DFT results

We ran RPBE + defect scattering theory on a single vacancy in Mo (molybdenum) (Im-3m) and found that its residual resistivity per atomic percent in the dilute limit is 5.63 μΩ cm per at.%.

We ran HSE06-D3(BJ)//r2SCAN+rVV10 on the etch step (*Si)3SiH + F2(g) → (*Si)3SiF + HF(g) (F2 replacing H) on (111) surface of silicon with one H atop every top-layer Si atom (1.15 nm² surface cell) (remark: not checked against measurements) and found that its reaction energy from the separated reactants to the separated products is -6.66 eV, its energy of the adsorbed product state with respect to the separated reactants is -6.78 eV and its energy of the desorbed gaseous product relative to its adsorbed state is 0.12 eV.

When the reaction MoCl5 → MoCl4* + Cl* at a full inhibitor layer of methanesulfonic acid (bound by MeSO3H + OH* → CH3SO3* + H2O; 3.6 per nm²), less one molecule per cell, on a-Al2O3 with a surface OH coverage of 7.2 per nm² (1.11 nm² supercell, gas pressure 10 Pa) is calculated with transition-state theory on rev-vdW-DF2//r2SCAN+rVV10 (remark: not checked against measurements; an unconfirmed saddle; one patch of a glass that a learned potential made; the slab has a lower form; with estimated vibrations), the log10(k/s⁻¹) from the adsorbed state at 400 °C is 6.2.

When an O atom (bonded to 1 In, 1 Ga and 2 Zn; 3.09 Å from the defect) at an O vacancy holding two H (charge +2; as one H on metal and a hydroxyl; the missing O was bonded to 3 In; nearest metals In at 2.0 Å, In at 2.1 Å, In at 2.3 Å, Zn at 3.1 Å and In at 3.2 Å) in amorphous InGaZnO4 is calculated with r2SCAN (remark: such values missed their lab check; a learned potential made the glass), the electric quadrupole coupling constant C_Q of the O-17 nucleus is 2.23 MHz and the quadrupolar asymmetry is 0.39.

We ran r2SCAN molecular dynamics on a lattice N atom given an initial recoil energy in Si3N4 (trisilicon tetranitride) (single run in a 182-atom β-Si3N4 supercell at 0 K, 22.6 eV primary knock-on atom on a threefold axis with 3 Si nearest neighbours, launched roughly 3° off [-1010], 50° from head-on with one of them, on a line missing the Si atom 1.1 Å ahead by 1.3 Å) and found that its final N_vac(N) is 1, its final N_vac(Si) is 0.00, its number of displaced atoms remaining (interstitial, off-site or antisite) is 2, its N_repl (same-species replacements) is 1 and its final PKA distance d_final from its starting site is 2.6 Å.

We ran HSE06+rVV10 on r2SCAN+rVV10 geometries on one V atom on free-standing monolayer 1T-SnS2 with two S vacancies, one in each face and as close as they can be (where it lands, in a periodic sheet of 46 atoms) and found that its absolute HOMO level on the vacuum scale, atom side is -5.46 eV and its lowest unoccupied level relative to vacuum on the atom side is -4.99 eV.

We ran r2SCAN on C2/m β-Ga2O3 with 8.33% Tl-for-Ga substitution (3.2×10²¹ dopants per cm³) (ordered neutral dopants, site CN = 6 (O neighbors), undoped-host lattice (r2SCAN), site sym. m, w/o SOC) (remark: not checked against measurements) and found that its VBM shift upon doping, with host-core alignment is -0.007 eV, its unfolded spectral weight of the valence band maximum is 77 %, its Tl character of the VBM is 2.1 %, its doping-induced conduction band edge shift (aligned at the host cores) is -0.290 eV, its retained spectral weight at the conduction band minimum (CBM) is 94 % and its fraction of the conduction band edge state on thallium is 16 %.

When an O atom (neighbours Zn at 2.01 Å (which has 5 O), In at 2.15 Å (5 O), In at 2.22 Å (6 O), In at 2.24 Å (5 O)) in amorphous InGaZnO_x (In/Ga/Zn molar ratio 4/2/3) (defect-free quenched configuration #5) is calculated with LAK ΔSCF on r2SCAN geometries (remark: not checked against measurements; a learned potential made the glass), the O 1s core-level shift (CLS) from the mean O binding energy in the pristine film is -0.23 eV.